At the HISS level, an O vacancy with added F near the interface of SiO2 on Si0.75Ge0.25(001) strained to Si (0.4 Å into the amorphous SiO2 from interface 1) (remark: one site in one model; its depth differs with its charge; the same calculation in HSE06 missed its lab check) shows a +1/0 CTL relative to the Si0.75Ge0.25 VBM of 0.81 eV.